Calculated properties

Task: estimate the RPBE on rescaled rev-vdW-DF2 geometries result for a single Zn-for-Ti substitution in the top atomic plane of the Si/Ti-terminated C54-TiSi₂(131) slab (unit cell with a < b < c) (remark: the same calculation in rev-vdW-DF2 missed its lab check on pure metals).
Answer: reaction energy ΔE for host + Zn(s) → Zn-substituted host + Ti(s) 1.04 eV and seg. energy (ref. like site at depth 4.6 Å, negative favors this site) -1.97 eV

Q: What does r²SCAN give for an O atom (bonded to 4 In at 2.11 to 2.35 Å) in indium zinc oxide (amorphous, 5 In per 1 Zn) (pristine, quenched model 3) (remark: such values missed their lab check; a learned potential made the glass)?
A: The C_Q(¹⁷O) is 2.77 MHz and the quadrupole asymmetry parameter η is 0.52.

Q: What does r²SCAN give for a Ga atom (bonded to 5 O at 1.85 to 2.12 Å) in indium gallium oxide (amorphous, 1 In per 1 Ga) (pristine, quenched model 6) (remark: such values missed their lab check; a learned potential made the glass)?
A: The C_Q(⁷¹Ga) is -29.7 MHz and the quadrupole asymmetry parameter η is 0.60.

Task: estimate the rev-vdW-DF2 result for CH₂NH₂* dissociation to CHNH₂* and H* on NiSi(010) with mixed Ni/Si termination (indexed with b < a < c) (remark: not checked against measurements).
Answer: reaction energy with each species adsorbed separately 0.30 eV

Q: What does rev-vdW-DF2 give for HCO adsorbed on θ-CuAl₂(101) (Al/Cu-terminated) (remark: the surface itself rearranges)?
A: The net charge of the adsorbed species by Bader analysis is -2.07 e, the ΔWF on adsorption, 1.41 nm² per adsorbate is -0.15 eV and the largest harmonic frequency of the adsorbed species is 2986 cm⁻¹.

Q: What does TASK on r²SCAN geometries give for rutile-phase GeO₂ (space group P42/mnm) with 3.12% of the O atoms replaced by F (2.2×10²¹ cm⁻³) (periodic dopants in the neutral charge state, lattice vectors of the r2SCAN-relaxed undoped host, spin-orbit effects omitted) (remark: not checked against measurements)?
A: The Fermi level position with respect to the conduction band edge (EF − Ec) is 1.465 eV.

Q: What does HISS give for the point defect Mn_B in c-boron nitride (net magnetization 2 μB (q = +2), 1 μB (q = +1)) (remark: this method missed its lab check)?
A: The ε(2+/+) − Ev is 0.40 eV and the Ec − ε(2+/+) is 6.25 eV.

Q: What does finite-field PBEsol give for those unreacted O-H bonds that were held in place (4 per cell) around the step O-H* + SiMe3(NC4H8) → O-SiMe2(NC4H8)* + CH4 on α-cristobalite SiO₂(101) surface with 4.9 single silanol groups per nm² (cell area 1.6 nm²) (remark: not checked against measurements; each bond is taken as a local mode)?
A: The total infrared stretching intensity before the reaction step, polarised perpendicular to the surface is 24 km/mol.

Task: estimate the r²SCAN+rVV10 result for a gain peak (mostly the umbrella of CH3 bonded to C) in the infrared difference spectrum (after less before, reacting groups only, field normal to the surface, 20 cm-1 line width) of the step Cu(acac)2 → Cu(acac)* + acac* on Ru(0001) (clean) (cell area 1.0 nm²) (remark: such values missed their lab check in r2SCAN+rVV10; the product may have lower forms).
Answer: vibrational frequency in the harmonic approximation 1359 cm⁻¹

Task: estimate the HSE06-D3(BJ)//r²SCAN+rVV10 result for the reaction O-BCl2* + H2O → O-BCl(OH)* + HCl (co-reactant's ligand exchange; following O-H* + BCl3 → O-BCl2* + HCl; the grafted B is bonded to two O of the surface) on (1̄11) surface of monoclinic HfO₂, hydroxylated with 2.3 terminal and 2.3 bridging OH per nm² (1.31 nm² supercell) (remark: the reference surface relaxed to a lower form).
Answer: calculated thin-slab Eg including surface states prior to reaction 5.95 eV, top of the slab's occupied states referenced to vacuum before the step -8.05 eV and position of the initial slab's lowest empty electronic state relative to E_vac -2.10 eV

Q: What does HSE06 on r²SCAN+rVV10 geometries give for antipolar Pbca-HfO₂ with 6.25% of the host cations replaced by yttrium and 6.25% by phosphorus (cell and ions relaxed to zero stress, single Hf₂₈Y₂P₂O₆₄ SQS cell) (remark: not checked against measurements)?
A: The E − E_Pca2_1 is 18.1 meV per formula unit.

Q: What does HSE give for the point defect Cd_Ga in hexagonal gallium nitride (charge 0, spin 1/2, about Cs symmetry, nucleus: Cd with 4 N at 2.14 to 2.26 Å, part of the defect, 2.26 Å from the atom with the most spin) (remark: the isotropic part lacks core polarization)?
A: The smallest-magnitude eigenvalue of the ¹¹¹Cd hyperfine tensor A is 326 MHz, the second-largest-magnitude principal value of the ¹¹¹Cd hyperfine tensor is 468 MHz and the largest-magnitude principal value of the ¹¹¹Cd hyperfine tensor is 469 MHz.

Task: estimate the r²SCAN result for an O atom (bonded to 2 In and 2 Zn; 3.08 Å from the defect) at an O vacancy (charge +2; the missing O was bonded to 1 In, 1 Ga and 1 Zn; nearest metals Ga at 1.9 Å, Zn at 2.1 Å, In at 3.0 Å, In at 3.1 Å and In at 3.4 Å) in In-Ga-Zn oxide (amorphous, 1:2:1 metal atomic ratio) (remark: not checked against measurements; a learned potential made the glass; the structure isn't a minimum in HSE06; includes a lasting rearrangement of the glass; without the cell's charged background, about 0.2 eV higher per unit of positive charge; with the core hole its sign may differ).
Answer: initial-state O 1s core-level shift (CLS) from the mean O binding energy in the defect-free film 0.11 eV and initial-state O 1s core-level binding energy shift relative to the same atom in the defect-free structure 0.38 eV

Q: What does binary-encounter-Bethe (BEB) theory on G0W0 levels//ωB97X-D3(BJ) give for gaseous FeCl(CO)3 (name: tricarbonylchloroiron) (remark: not checked against measurements; a ground state's spin is unsure)?
A: The Maxwellian electron-impact ionization rate coefficient at Te = 2 eV is 4.3e-16 m³/s, the Maxwellian electron-impact ionization rate coefficient at Te = 3 eV is 3.1e-15 m³/s, the Maxwellian electron-impact ionization rate coefficient at Te = 5 eV is 1.9e-14 m³/s and the Maxwellian electron-impact ionization rate coefficient at Te = 10 eV is 9.8e-14 m³/s.

Q: What does B3LYP-D4/C-PCM give for the first transition state in the aqueous oxidation of the Si-As bond of SiH2(OH)-AsH2 (a cluster model of arsenic-doped silicon) by H2O2 with NH3 (3 further explicit waters, etchant at 1 mol/L, its parts already together, multistep oxidation; at this point: Si-O forms and H transfer)?
A: The Si–As_LG distance (LG: leaving group) is 2.389 angstrom, the imaginary frequency magnitude is 785 cm⁻¹, the Si···O distance for the bond being formed is 2.344 angstrom and the angle between the forming bond and the leaving-group bond is 79 °.

Q: What does ωB97M-V without VV10//ωB97X-D3(BJ) give for gaseous ScCl3(PMe3) (name: trichloro(trimethylphosphine)scandium)?
A: The net dipole moment is 5.76 D.